First-principles data

formula, symmetry, case, theory, remark, result
monoclinic AgP2VSe6, "C2, #5", "nanosheet, 2-layer stack", PBE+D3(BJ), -, VBM depth below vacuum 5.0 eV
triclinic InGa3TeSe3, "P1, #1", "germanium replacing gallium (site 5 of 6), on 1 of 12 sublattice sites", PBE+D3(BJ), doubtful, total magnetic moment per cell 0.096 Bohr magnetons; maximum local spin moment 0.011 Bohr magnetons